Computed values

## amorphous In-Ga-Zn-O (In:Ga:Zn = 2:1:3), O atom (bonded to 3 In and 1 Zn; 2.79 Å from the defect) at an O vacancy holding one H (charge +1; as H on metal; the missing O was bonded to 2 In and 2 Zn; nearest metals Zn at 2.0 Å, In at 2.3 Å, In at 2.3 Å, Zn at 3.0 Å and Zn at 3.1 Å)
r²SCAN results
remark: such values missed their lab check; a learned potential made the glass
¹⁷O quadrupolar coupling constant C_Q: 2.05 MHz
quadrupolar asymmetry: 0.37

## amorphous In-Ga-Zn-O (In:Ga:Zn = 2:3:1), O atom (of a hydroxyl; neighbours In at 2.20 Å (which has 6 O), In at 2.22 Å (6 O); H at 0.974 Å; 0.97 Å from the defect) at interstitial H (charge +1; as a hydroxyl; nearest metals Ga at 2.6 Å, In at 2.7 Å, In at 2.7 Å, Zn at 3.2 Å and Ga at 3.2 Å)
LAK on r2SCAN geometries results
remark: such values missed their lab check; a learned potential made the glass; includes a lasting rearrangement of the glass; the sign means little, as η is near 1
¹⁷O quadrupolar coupling constant C_Q: -6.23 MHz
quadrupolar asymmetry: 0.81

## amorphous gallium zinc oxide with an atomic Ga:Zn ratio of 2:1, O atom (bonded to 2 Ga and 1 Zn; 2.47 Å from the defect) at an O vacancy holding one H (charge -1; as H on metal; the missing O was bonded to 3 Ga; nearest metals Ga at 1.7 Å, Ga at 1.8 Å, Ga at 2.2 Å, Zn at 2.9 Å and Ga at 3.1 Å)
r²SCAN results
remark: such values missed their lab check; a learned potential made the glass; metals trap two of the electrons
¹⁷O quadrupolar coupling constant C_Q: 4.86 MHz
quadrupolar asymmetry: 0.89

## amorphous In-Ga oxide (In:Ga = 2:1), O atom (bonded to 2 In and 1 Ga; 3.13 Å from the defect) at an O vacancy (charge +2; the missing O was bonded to 2 In and 2 Ga; nearest metals In at 2.1 Å, Ga at 2.2 Å, In at 2.2 Å, Ga at 2.5 Å and Ga at 3.7 Å)
HSE06 on r2SCAN geometries results
remark: such values missed their lab check; a learned potential made the glass
¹⁷O quadrupolar coupling constant C_Q: 5.91 MHz

## amorphous In-Ga-Zn-O (In:Ga:Zn = 1:1:2), O atom (bonded to 1 In, 1 Ga and 1 Zn; 3.01 Å from the defect) at an O vacancy holding one H (charge -1; as H on metal; the missing O was bonded to 1 In, 1 Ga and 1 Zn; nearest metals Ga at 1.7 Å, In at 2.2 Å, Zn at 2.4 Å, Zn at 3.1 Å and Zn at 3.2 Å)
LAK on r2SCAN geometries results
remark: such values missed their lab check; a learned potential made the glass; it may ionize in a larger cell; metals trap two of the electrons, and in HSE06 such forms are almost never as stable as charge +1
¹⁷O quadrupolar coupling constant C_Q: 4.88 MHz

## amorphous InGaZnO4, O atom (bonded to 2 In and 1 Zn; 2.97 Å from the defect) at an O vacancy holding one H (charge -1; as H on metal; the missing O was bonded to 1 In, 2 Ga and 1 Zn; nearest metals Zn at 1.9 Å, Ga at 1.9 Å, In at 2.5 Å, Ga at 2.9 Å and Ga at 3.1 Å)
LAK on r2SCAN geometries results
remark: such values missed their lab check; a learned potential made the glass; it may ionize in a larger cell; metals trap two of the electrons, and in HSE06 such forms are almost never as stable as charge +1; includes a lasting rearrangement of the glass
¹⁷O quadrupolar coupling constant C_Q: 4.56 MHz

## amorphous indium zinc oxide with an atomic In:Zn ratio of 2:1, O atom (bonded to 4 In; 3.82 Å from the defect) at interstitial H (charge +1; as a hydroxyl; nearest metals Zn at 2.4 Å, In at 2.6 Å, In at 2.7 Å, In at 2.7 Å and Zn at 3.0 Å)
LAK on r2SCAN geometries results
remark: such values missed their lab check; a learned potential made the glass; includes a lasting rearrangement of the glass; the sign means little, as η is near 1
¹⁷O quadrupolar coupling constant C_Q: -1.33 MHz

## amorphous In-Ga-Zn-O (In:Ga:Zn = 2:1:1), O atom (bonded to 4 In; to 3 In without the defect; 2.67 Å from the defect) at interstitial H (charge -1; as H on metal; nearest metals In at 1.8 Å, In at 2.1 Å, In at 2.8 Å, Ga at 3.1 Å and In at 3.2 Å)
HSE06 on r2SCAN geometries results
remark: such values missed their lab check; a learned potential made the glass; usually not the lowest form at this charge
¹⁷O quadrupolar coupling constant C_Q: 1.27 MHz

## amorphous In-Ga-Zn-O (In:Ga:Zn = 3:2:1), O atom (bonded to 2 In and 2 Ga; 3.90 Å from the defect) at an O vacancy (charge 0; the missing O was bonded to 3 In; nearest metals In at 1.9 Å, In at 1.9 Å, In at 2.5 Å, In at 3.0 Å and Ga at 3.4 Å)
HSE06 on r2SCAN geometries results
remark: such values missed their lab check; a learned potential made the glass
¹⁷O quadrupolar coupling constant C_Q: 2.57 MHz

## amorphous In-Ga-Zn-O (In:Ga:Zn = 1:1:4), O atom (bonded to 1 Ga and 3 Zn; 3.11 Å from the defect) at an O vacancy (charge 0; the missing O was bonded to 2 Ga and 2 Zn; nearest metals Ga at 1.5 Å, Ga at 1.6 Å, Zn at 2.5 Å, Zn at 2.8 Å and Zn at 3.3 Å)
HSE06 on r2SCAN geometries results
remark: such values missed their lab check; a learned potential made the glass; includes a lasting rearrangement of the glass
¹⁷O quadrupolar coupling constant C_Q: -2.30 MHz

## amorphous indium zinc oxide with an atomic In:Zn ratio of 1:2, O atom (bonded to 1 In and 3 Zn; to 2 In and 2 Zn without the defect; 1.75 Å from the defect) at interstitial H (charge -1; as a hydroxyl; nearest metals Zn at 2.4 Å, Zn at 2.4 Å, In at 2.6 Å, In at 2.7 Å and Zn at 2.7 Å)
HSE06 on r2SCAN geometries results
remark: such values missed their lab check; a learned potential made the glass; it may ionize in a larger cell; metals trap two of the electrons, and in HSE06 such forms are almost never as stable as charge +1; includes a lasting rearrangement of the glass
¹⁷O quadrupolar coupling constant C_Q: 1.24 MHz

## amorphous Ga-Zn oxide (Ga:Zn = 1:5), O atom (bonded to 2 Ga and 1 Zn; 2.88 Å from the defect) at an O vacancy (charge 0; the missing O was bonded to 1 Ga and 3 Zn; nearest metals Ga at 1.6 Å, Zn at 1.7 Å, Zn at 2.6 Å, Zn at 2.8 Å and Ga at 3.2 Å)
HSE06 on r2SCAN geometries results
remark: such values missed their lab check; a learned potential made the glass
¹⁷O quadrupolar coupling constant C_Q: 5.82 MHz